Relaxed structures from a DFT study of Rh on Ir's site at the 1/2⟨110⟩ 60° dislocation in Ir (Fm-3m)

They can include metastable forms and reference structures, such as a clean host or a free molecule. Learned potentials proposed many of the starting structures, and made any amorphous part.

The defect in the dipole's cell (Ir629Rh), relaxed in PBEsol with the first 420 atoms held:
630
Lattice="41.2196 0 -0.6772 1.2199 26.5685 0.7014 0 0 8.1259" pbc="T T T"
Ir 24.336 1.26 -0.314
Ir 35.643 3.057 -0.193
Ir 30.854 3.17 -0.224
Ir 26.027 3.374 -0.24
Ir 32.51 5.323 -0.163
Ir 27.737 5.492 -0.171
Ir 22.82 5.698 -0.175
Ir 40.429 3.069 -0.131
Ir 37.247 5.254 -0.142
Ir 34.148 7.5 -0.118
Ir 38.822 7.468 -0.115
Ir 29.502 7.641 -0.119
Ir 24.94 7.872 -0.109
Ir 20.484 8.04 -0.073
Ir 26.536 10.019 -0.053
Ir 16.011 7.983 0.024
Ir 21.998 10.23 -0.01
Ir 23.564 12.403 0.025
Ir 17.475 10.246 0.074
Ir 19.005 12.484 0.07
Ir 15.953 14.682 0.139
Ir 20.551 14.695 0.09
Ir 22.118 16.889 0.12
Ir 12.946 10.178 0.213
Ir 14.444 12.432 0.158
Ir 11.351 14.57 0.23
Ir 23.715 19.074 0.159
Ir 11.497 7.925 0.259
Ir 9.859 12.287 0.304
Ir 23.893 25.694 0.313
Ir 8.376 9.992 0.387
Ir 5.27 12.09 0.448
Ir 6.76 14.384 0.36
Ir 2.274 7.549 0.544
Ir 6.922 7.704 0.468
Ir 3.773 9.811 0.503
Ir 2.463 0.949 0.604
Ir 3.997 3.19 0.607
Ir 0.762 5.301 0.563
Ir 5.506 5.436 0.586
Ir 7.292 1.122 0.678
Ir 8.803 3.365 0.669
Ir 10.305 5.602 0.677
Ir 12.145 1.304 0.775
Ir 17.028 1.386 0.948
Ir 13.699 3.519 0.879
Ir 21.9 1.357 1.022
Ir 18.641 3.585 1.041
Ir 26.766 1.15 1.052
Ir 33.252 3.097 1.143
Ir 28.447 3.265 1.122
Ir 23.597 3.489 1.104
Ir 15.245 5.711 1.092
Ir 38.034 3.048 1.187
Ir 34.88 5.274 1.2
Ir 39.614 5.263 1.228
Ir 30.131 5.398 1.186
Ir 25.317 5.599 1.183
Ir 20.22 5.746 1.175
Ir 36.484 7.469 1.239
Ir 41.159 7.496 1.235
Ir 31.819 7.558 1.235
Ir 27.206 7.746 1.238
Ir 18.258 8.008 1.315
Ir 22.705 7.995 1.259
Ir 24.265 10.141 1.319
Ir 19.733 10.259 1.379
Ir 25.842 12.299 1.363
Ir 21.284 12.469 1.398
Ir 22.851 14.649 1.43
Ir 5.482 23.209 1.39
Ir 6.988 25.452 1.382
Ir 13.752 7.978 1.495
Ir 15.216 10.219 1.49
Ir 16.726 12.467 1.462
Ir 13.652 14.636 1.533
Ir 18.251 14.704 1.465
Ir 15.171 16.891 1.512
Ir 19.802 16.921 1.481
Ir 12.038 19.034 1.535
Ir 16.707 19.131 1.51
Ir 21.382 19.122 1.511
Ir 8.789 21.141 1.481
Ir 13.537 21.285 1.504
Ir 18.272 21.353 1.531
Ir 10.291 23.387 1.456
Ir 15.081 23.522 1.514
Ir 11.82 25.629 1.454
Ir 12.154 12.372 1.579
Ir 9.054 14.484 1.645
Ir 10.546 16.768 1.584
Ir 7.398 18.868 1.626
Ir 23.007 21.306 1.554
Ir 24.653 23.467 1.613
Ir 19.867 23.557 1.579
Ir 16.652 25.742 1.564
Ir 21.483 25.749 1.647
Ir 9.222 7.81 1.74
Ir 10.664 10.097 1.656
Ir 7.565 12.187 1.735
Ir 5.95 16.577 1.71
Ir 26.309 25.604 1.682
Ir 6.079 9.893 1.807
Ir 4.466 14.286 1.794
Ir 0.049 0.886 1.904
Ir 1.602 3.119 1.934
Ir 3.131 5.362 1.928
Ir 4.603 7.618 1.871
Ir 1.461 9.747 1.895
Ir 2.972 12.011 1.86
Ir 4.875 1.031 1.997
Ir 6.399 3.274 1.99
Ir 7.892 5.521 1.958
Ir 9.719 1.218 2.072
Ir 11.224 3.461 2.081
Ir 14.583 1.353 2.225
Ir 19.468 1.397 2.347
Ir 16.165 3.555 2.34
Ir 12.782 5.647 2.277
Ir 24.336 1.26 2.395
Ir 21.138 3.581 2.435
Ir 35.643 3.057 2.515
Ir 30.854 3.17 2.485
Ir 26.027 3.374 2.469
Ir 32.51 5.323 2.546
Ir 27.737 5.492 2.538
Ir 17.706 5.741 2.507
Ir 22.82 5.698 2.534
Ir 40.429 3.069 2.577
Ir 37.247 5.254 2.567
Ir 34.148 7.5 2.59
Ir 38.822 7.468 2.594
Ir 29.502 7.641 2.589
Ir 24.94 7.872 2.6
Ir 20.484 8.04 2.636
Ir 16.011 7.983 2.732
Ir 26.536 10.019 2.656
Ir 21.998 10.23 2.698
Ir 23.564 12.403 2.733
Ir 4.559 25.355 2.693
Ir 17.475 10.246 2.783
Ir 19.005 12.484 2.778
Ir 15.953 14.682 2.848
Ir 20.551 14.695 2.799
Ir 17.486 16.921 2.847
Ir 22.118 16.889 2.828
Ir 6.395 21.055 2.807
Ir 11.166 21.22 2.848
Ir 7.888 23.301 2.78
Ir 12.688 23.464 2.837
Ir 9.407 25.544 2.772
Ir 12.946 10.178 2.922
Ir 14.444 12.432 2.867
Ir 11.351 14.57 2.938
Ir 12.857 16.839 2.896
Ir 9.711 18.96 2.923
Ir 14.371 19.093 2.871
Ir 19.045 19.142 2.863
Ir 23.715 19.074 2.867
Ir 15.905 21.333 2.87
Ir 20.639 21.343 2.898
Ir 17.475 23.554 2.904
Ir 14.233 25.7 2.857
Ir 11.497 7.925 2.968
Ir 9.859 12.287 3.013
Ir 8.244 16.68 2.993
Ir 22.258 23.529 2.953
Ir 23.893 25.694 3.022
Ir 19.07 25.762 2.969
Ir 8.376 9.992 3.096
Ir 6.76 14.384 3.069
Ir 5.106 18.754 3.079
Ir 6.922 7.704 3.177
Ir 3.773 9.811 3.212
Ir 5.27 12.09 3.156
Ir 2.463 0.949 3.312
Ir 3.997 3.19 3.316
Ir 0.762 5.301 3.272
Ir 5.506 5.436 3.295
Ir 2.274 7.549 3.253
Ir 7.292 1.122 3.386
Ir 8.803 3.365 3.377
Ir 10.305 5.602 3.386
Ir 12.145 1.304 3.484
Ir 13.699 3.519 3.587
Ir 17.028 1.386 3.657
Ir 21.9 1.357 3.731
Ir 18.641 3.585 3.749
Ir 26.766 1.15 3.761
Ir 28.447 3.265 3.831
Ir 23.597 3.489 3.813
Ir 15.245 5.711 3.801
Ir 38.034 3.048 3.895
Ir 33.252 3.097 3.852
Ir 34.88 5.274 3.908
Ir 39.614 5.263 3.937
Ir 30.131 5.398 3.894
Ir 25.317 5.599 3.892
Ir 20.22 5.746 3.883
Ir 36.484 7.469 3.947
Ir 41.159 7.496 3.944
Ir 31.819 7.558 3.943
Ir 27.206 7.746 3.947
Ir 18.258 8.008 4.023
Ir 22.705 7.995 3.968
Ir 24.265 10.141 4.028
Ir 19.733 10.259 4.088
Ir 25.842 12.299 4.071
Ir 21.284 12.469 4.106
Ir 22.851 14.649 4.139
Ir 5.482 23.209 4.098
Ir 6.988 25.452 4.091
Ir 13.752 7.978 4.203
Ir 15.216 10.219 4.199
Ir 16.726 12.467 4.17
Ir 13.652 14.636 4.241
Ir 18.251 14.704 4.174
Ir 15.171 16.891 4.221
Ir 19.802 16.921 4.19
Ir 12.038 19.034 4.244
Ir 16.707 19.132 4.218
Ir 21.382 19.122 4.219
Ir 8.789 21.141 4.19
Ir 13.537 21.285 4.213
Ir 18.272 21.353 4.239
Ir 10.291 23.387 4.164
Ir 15.081 23.522 4.222
Ir 11.82 25.629 4.163
Ir 12.154 12.372 4.288
Ir 10.546 16.768 4.292
Ir 7.398 18.868 4.335
Ir 23.007 21.306 4.263
Ir 24.653 23.467 4.322
Ir 19.867 23.557 4.287
Ir 16.652 25.742 4.273
Ir 9.222 7.81 4.449
Ir 10.664 10.097 4.365
Ir 7.565 12.187 4.444
Ir 9.054 14.484 4.353
Ir 5.95 16.577 4.419
Ir 26.309 25.604 4.39
Ir 21.483 25.749 4.355
Ir 6.079 9.893 4.516
Ir 4.466 14.286 4.503
Ir 0.049 0.886 4.613
Ir 1.602 3.119 4.642
Ir 3.131 5.362 4.637
Ir 4.603 7.618 4.579
Ir 1.461 9.747 4.604
Ir 2.972 12.011 4.569
Ir 4.875 1.031 4.705
Ir 6.399 3.274 4.699
Ir 7.892 5.521 4.667
Ir 9.719 1.218 4.78
Ir 11.224 3.461 4.79
Ir 14.583 1.353 4.933
Ir 16.165 3.555 5.048
Ir 12.782 5.647 4.985
Ir 24.336 1.26 5.103
Ir 19.468 1.397 5.056
Ir 21.138 3.581 5.144
Ir 35.643 3.057 5.224
Ir 30.854 3.17 5.194
Ir 26.027 3.374 5.178
Ir 27.737 5.492 5.246
Ir 17.706 5.741 5.216
Ir 22.82 5.698 5.243
Ir 40.429 3.069 5.286
Ir 32.51 5.323 5.254
Ir 37.247 5.254 5.275
Ir 34.148 7.5 5.299
Ir 38.822 7.468 5.302
Ir 29.502 7.641 5.298
Ir 24.94 7.872 5.308
Ir 20.484 8.04 5.344
Ir 16.011 7.983 5.441
Ir 26.536 10.019 5.365
Ir 21.998 10.23 5.407
Ir 23.564 12.403 5.442
Ir 4.559 25.355 5.402
Ir 17.475 10.246 5.492
Ir 19.005 12.484 5.487
Ir 20.551 14.695 5.508
Ir 22.118 16.889 5.537
Ir 6.395 21.055 5.516
Ir 7.888 23.301 5.489
Ir 12.688 23.464 5.546
Ir 9.407 25.544 5.481
Ir 12.946 10.178 5.63
Ir 14.444 12.432 5.576
Ir 11.351 14.57 5.647
Ir 15.953 14.682 5.556
Ir 12.857 16.839 5.605
Ir 17.486 16.921 5.556
Ir 9.711 18.96 5.631
Ir 14.371 19.093 5.58
Ir 19.045 19.142 5.572
Ir 23.715 19.074 5.576
Ir 11.166 21.22 5.557
Ir 15.905 21.333 5.579
Ir 20.639 21.343 5.607
Ir 17.475 23.554 5.613
Ir 14.233 25.7 5.565
Ir 11.497 7.925 5.676
Ir 9.859 12.287 5.722
Ir 8.244 16.68 5.702
Ir 22.258 23.529 5.662
Ir 23.893 25.694 5.73
Ir 19.07 25.762 5.678
Ir 8.376 9.992 5.804
Ir 6.76 14.384 5.778
Ir 5.106 18.754 5.788
Ir 6.922 7.704 5.885
Ir 3.773 9.811 5.921
Ir 5.27 12.09 5.865
Ir 2.463 0.949 6.021
Ir 3.997 3.19 6.024
Ir 0.762 5.301 5.981
Ir 5.506 5.436 6.003
Ir 2.274 7.549 5.961
Ir 7.292 1.122 6.095
Ir 8.803 3.365 6.086
Ir 10.305 5.602 6.094
Ir 12.145 1.304 6.192
Ir 13.699 3.519 6.296
Ir 17.028 1.386 6.366
Ir 21.9 1.357 6.439
Ir 26.766 1.15 6.47
Ir 28.447 3.265 6.539
Ir 23.597 3.489 6.521
Ir 18.641 3.585 6.458
Ir 15.245 5.711 6.509
Ir 38.034 3.048 6.604
Ir 33.252 3.097 6.561
Ir 34.88 5.274 6.617
Ir 39.614 5.263 6.645
Ir 30.131 5.398 6.603
Ir 25.317 5.599 6.6
Ir 20.22 5.746 6.592
Ir 36.484 7.469 6.656
Ir 41.159 7.496 6.652
Ir 31.819 7.558 6.652
Ir 27.206 7.746 6.655
Ir 18.258 8.008 6.732
Ir 22.705 7.995 6.677
Ir 24.265 10.141 6.737
Ir 19.733 10.259 6.796
Ir 25.842 12.299 6.78
Ir 21.284 12.469 6.815
Ir 22.851 14.649 6.848
Ir 5.482 23.209 6.807
Ir 6.988 25.452 6.799
Ir 13.752 7.978 6.912
Ir 15.216 10.219 6.908
Ir 16.726 12.467 6.879
Ir 18.251 14.704 6.882
Ir 15.171 16.891 6.929
Ir 19.802 16.921 6.899
Ir 16.707 19.132 6.927
Ir 21.382 19.122 6.928
Ir 8.789 21.141 6.899
Ir 13.537 21.285 6.922
Ir 18.272 21.353 6.948
Ir 10.291 23.387 6.873
Ir 15.081 23.522 6.931
Ir 11.82 25.629 6.871
Ir 12.154 12.372 6.997
Ir 13.652 14.636 6.95
Ir 10.546 16.768 7.001
Ir 7.398 18.868 7.043
Ir 12.038 19.034 6.952
Ir 23.007 21.306 6.971
Ir 24.653 23.467 7.03
Ir 19.867 23.557 6.996
Ir 16.652 25.742 6.982
Ir 10.664 10.097 7.074
Ir 9.054 14.484 7.062
Ir 5.95 16.577 7.128
Ir 26.309 25.604 7.099
Ir 21.483 25.749 7.064
Ir 9.222 7.81 7.158
Ir 6.079 9.893 7.224
Ir 7.565 12.187 7.153
Ir 4.466 14.286 7.211
Ir 0.049 0.886 7.322
Ir 3.131 5.362 7.346
Ir 4.603 7.618 7.288
Ir 1.461 9.747 7.313
Ir 2.972 12.011 7.277
Ir 4.875 1.031 7.414
Ir 1.602 3.119 7.351
Ir 6.399 3.274 7.407
Ir 7.892 5.521 7.376
Ir 9.719 1.218 7.489
Ir 11.224 3.461 7.498
Ir 14.583 1.353 7.642
Ir 12.782 5.647 7.694
Ir 19.468 1.397 7.765
Ir 16.165 3.555 7.757
Ir 21.138 3.581 7.852
Ir 17.706 5.741 7.925
Ir 4.559 25.355 8.11
Ir 6.395 21.055 8.225
Ir 7.888 23.301 8.198
Ir 9.407 25.544 8.19
Ir 12.857 16.839 8.313
Ir 17.486 16.921 8.265
Ir 9.711 18.96 8.34
Ir 14.371 19.093 8.289
Ir 19.045 19.142 8.28
Ir 11.166 21.22 8.266
Ir 15.905 21.333 8.287
Ir 20.639 21.343 8.316
Ir 12.688 23.464 8.254
Ir 17.475 23.554 8.321
Ir 14.233 25.7 8.274
Ir 8.244 16.68 8.411
Ir 22.258 23.529 8.371
Ir 19.07 25.762 8.387
Ir 5.106 18.754 8.497
Ir 34.02 0.874 -0.261
Ir 29.19 1.04 -0.292
Ir 38.848 0.854 -0.191
Ir 35.734 9.694 -0.085
Ir 40.366 9.702 -0.111
Ir 31.114 9.81 -0.073
Ir 37.292 11.902 -0.064
Ir 38.823 14.132 -0.053
Ir 40.339 16.378 -0.074
Ir 41.803 18.627 -0.056
Ir 32.692 11.982 -0.033
Ir 28.119 12.183 -0.007
Ir 34.265 14.157 0.002
Ir 29.71 14.351 0.036
Ir 35.821 16.353 0.027
Ir 25.146 14.57 0.064
Ir 31.29 16.511 0.081
Ir 26.728 16.741 0.107
Ir 32.872 18.647 0.141
Ir 37.301 18.583 0.094
Ir 28.342 18.903 0.157
Ir 35.21 20.876 0.221
Ir 30.179 21.048 0.211
Ir 25.383 21.24 0.206
Ir 40.237 20.882 0.269
Ir 36.83 23.017 0.338
Ir 31.899 23.157 0.286
Ir 27.056 23.379 0.269
Ir 28.732 25.497 0.338
Ir 3.663 16.477 0.445
Ir 38.462 25.213 0.426
Ir 33.595 25.282 0.365
Ir 2.171 14.211 0.516
Ir 41.778 23.073 0.464
Ir 0.671 11.952 0.553
Ir 36.432 0.846 1.12
Ir 31.609 0.943 1.075
Ir 33.421 9.737 1.276
Ir 38.051 9.682 1.259
Ir 28.818 9.904 1.289
Ir 34.992 11.925 1.308
Ir 39.59 11.914 1.265
Ir 30.402 12.075 1.334
Ir 36.544 14.125 1.334
Ir 41.103 14.16 1.254
Ir 38.077 16.358 1.338
Ir 3.972 20.985 1.345
Ir 2.131 25.277 1.272
Ir 31.987 14.24 1.375
Ir 27.432 14.467 1.405
Ir 33.557 16.397 1.412
Ir 39.543 18.621 1.398
Ir 29.016 16.633 1.451
Ir 24.428 16.828 1.468
Rh 35.087 18.578 1.478
Ir 30.624 18.785 1.506
Ir 26.037 19 1.513
Ir 32.656 20.933 1.566
Ir 37.755 20.854 1.583
Ir 27.771 21.151 1.564
Ir 29.472 23.273 1.63
Ir 39.313 23.037 1.738
Ir 34.343 23.051 1.658
Ir 36.027 25.22 1.744
Ir 31.16 25.385 1.703
Ir 40.907 25.24 1.845
Ir 1.384 16.41 1.886
Ir 2.838 18.653 1.851
Ir 34.02 0.874 2.447
Ir 29.19 1.04 2.416
Ir 1.477 20.936 2.421
Ir 38.849 0.854 2.517
Ir 35.734 9.694 2.624
Ir 40.366 9.702 2.598
Ir 31.114 9.81 2.636
Ir 37.292 11.902 2.645
Ir 40.339 16.378 2.633
Ir 32.692 11.982 2.676
Ir 28.119 12.182 2.702
Ir 38.823 14.132 2.654
Ir 34.265 14.156 2.712
Ir 29.71 14.351 2.745
Ir 35.819 16.355 2.736
Ir 41.803 18.627 2.652
Ir 3.046 23.114 2.666
Ir 25.146 14.57 2.772
Ir 31.291 16.511 2.789
Ir 26.728 16.741 2.816
Ir 32.869 18.647 2.847
Ir 37.301 18.58 2.798
Ir 28.343 18.902 2.865
Ir 35.221 20.879 2.931
Ir 30.18 21.048 2.919
Ir 25.383 21.24 2.915
Ir 40.238 20.882 2.979
Ir 36.834 23.019 3.047
Ir 31.899 23.157 2.993
Ir 27.057 23.379 2.977
Ir 28.732 25.497 3.047
Ir 38.463 25.214 3.135
Ir 33.595 25.282 3.073
Ir 2.171 14.211 3.225
Ir 3.664 16.477 3.154
Ir 41.779 23.073 3.173
Ir 0.671 11.952 3.262
Ir 36.432 0.846 3.828
Ir 31.608 0.943 3.783
Ir 33.421 9.737 3.984
Ir 38.051 9.683 3.968
Ir 28.818 9.905 3.998
Ir 34.992 11.923 4.017
Ir 39.59 11.914 3.974
Ir 30.401 12.073 4.043
Ir 36.544 14.127 4.041
Ir 41.103 14.16 3.963
Ir 38.081 16.355 4.046
Ir 2.131 25.277 3.981
Ir 31.986 14.239 4.084
Ir 27.432 14.467 4.114
Ir 33.559 16.406 4.118
Ir 39.544 18.618 4.102
Ir 3.972 20.985 4.053
Ir 29.015 16.632 4.16
Ir 24.428 16.828 4.177
Ir 35.085 18.578 4.196
Ir 30.623 18.784 4.211
Ir 26.038 19 4.222
Ir 32.642 20.938 4.274
Ir 37.766 20.858 4.291
Ir 27.771 21.151 4.273
Ir 29.472 23.273 4.339
Ir 39.315 23.04 4.447
Ir 34.342 23.052 4.366
Ir 31.16 25.385 4.412
Ir 36.027 25.219 4.453
Ir 1.384 16.411 4.595
Ir 2.838 18.653 4.559
Ir 40.907 25.24 4.553
Ir 29.191 1.04 5.125
Ir 1.477 20.935 5.13
Ir 34.02 0.874 5.156
Ir 38.849 0.855 5.226
Ir 35.735 9.694 5.332
Ir 40.366 9.702 5.307
Ir 31.114 9.809 5.344
Ir 40.339 16.378 5.342
Ir 37.291 11.905 5.353
Ir 32.693 11.983 5.385
Ir 28.118 12.182 5.41
Ir 38.824 14.133 5.363
Ir 34.265 14.156 5.42
Ir 35.822 16.352 5.444
Ir 41.8 18.627 5.362
Ir 3.046 23.114 5.375
Ir 29.71 14.351 5.454
Ir 25.146 14.57 5.481
Ir 31.289 16.509 5.498
Ir 26.728 16.741 5.525
Ir 37.311 18.58 5.508
Ir 32.861 18.65 5.558
Ir 28.346 18.903 5.574
Ir 35.22 20.878 5.64
Ir 30.179 21.047 5.628
Ir 25.383 21.24 5.624
Ir 40.237 20.881 5.686
Ir 31.899 23.157 5.703
Ir 27.057 23.379 5.686
Ir 36.834 23.018 5.756
Ir 38.463 25.214 5.844
Ir 33.595 25.28 5.782
Ir 28.732 25.497 5.755
Ir 2.171 14.211 5.933
Ir 3.663 16.477 5.863
Ir 41.778 23.072 5.881
Ir 0.67 11.952 5.97
Ir 36.432 0.846 6.537
Ir 31.608 0.943 6.492
Ir 33.421 9.737 6.693
Ir 38.051 9.682 6.677
Ir 28.818 9.905 6.707
Ir 34.992 11.924 6.726
Ir 39.59 11.914 6.682
Ir 41.103 14.16 6.672
Ir 2.131 25.277 6.689
Ir 30.401 12.073 6.751
Ir 36.545 14.125 6.752
Ir 31.986 14.239 6.792
Ir 27.432 14.467 6.823
Ir 33.558 16.405 6.833
Ir 38.082 16.355 6.756
Ir 39.543 18.62 6.819
Ir 3.971 20.985 6.762
Ir 29.015 16.632 6.869
Ir 24.428 16.828 6.886
Ir 35.088 18.57 6.88
Ir 30.624 18.785 6.927
Ir 26.038 19 6.931
Ir 32.645 20.939 6.984
Ir 37.764 20.858 7.001
Ir 27.771 21.152 6.981
Ir 29.472 23.273 7.048
Ir 34.344 23.052 7.076
Ir 31.16 25.385 7.12
Ir 39.315 23.039 7.155
Ir 36.027 25.219 7.161
Ir 1.384 16.411 7.303
Ir 2.838 18.653 7.268
Ir 40.907 25.24 7.262
Ir 1.478 20.936 7.839
Ir 3.046 23.114 8.084
